When orthorhombic AuCoCl3 in Cmc2_1 is calculated with r²SCAN+D3(BJ), the enthalpy of formation is -0.58 eV/atom. When orthorhombic TiTaPt2AlCu3 in Pmm2 is calculated with r2SCAN, the volume per atom is 14.3 Å³ per atom. When orthorhombic Mn5In in Cmmm (-1% [010] uniaxial strain) is calculated with PBEsol+DMFT, the largest screened d-shell local moment in the paramagnetic phase is 3.192 Bohr magnetons and the largest instantaneous d-shell moment m_inst is 3.420 Bohr magnetons. When hexagonal AuCoO2 in P6_3/mmc (-0.75% [0001] uniaxial strain) is calculated with MS-PBEl, the strain energy E_s is 0.697 meV per atom and the applied uniaxial stress (σ > 0 for tension) is -2.641 GPa.